Computed values

formula; case; functional; remark; desorption energy of both gaseous products [eV]
monoclinic HfO2(001), hydroxylated, with 7.6 bridging OH groups per square nanometre; etch step *Hf + *OH + HF(g) + HF(g) → *Hf-F + HF(g) + H2O(g) (HF turning OH into H2O, with a second HF as the proton's relay), 1.06 nm² cell; ωB97M-V//r2SCAN+rVV10; "not checked against measurements; a better way to the gas may need less"; 1.95
GaAs(110) with one OH on each top Ga and one H on each top As; etch step *Ga + *OH + HCl(g) + H2O(g) → *Ga-Cl + H2O(g) + H2O(g) (HCl turning OH into H2O, with H2O as the proton's relay), 1.35 nm² cell; RPBE//r2SCAN+rVV10; "not checked against measurements; a better way to the gas may need less; the surface is metastable, as it has a lower form"; 0.48
amorphous Si3N4 with 4.3 NH2 and 4.3 NH per nm²; "etch step (*N)SiF3 + HF(g) + HF(g) → *NH + HF(g) + SiF4(g) (HF breaking the last Si-N back bond, with a second HF as the proton's relay; once the site has reacted with 2 HF), at the Si that starts bonded to F at 1.57, F at 1.58, F at 1.59 and N at 1.68 Å, whose 1.68 Å bond breaks, 1.16 nm² cell"; HSE06-D3(BJ)//r2SCAN+rVV10; "not checked against measurements; a better way to the gas may need less; its edge-sharing tetrahedra may be unusually reactive; one patch of a glass that a learned potential made; one site of one small amorphous model; the by-product is still bonded; the reference surface relaxed to a lower form; the surface is metastable, as it has a lower form"; 0.71